Calculated properties

1. TiNb4 [C2/m]: LDA theoretical band gap 0.00 eV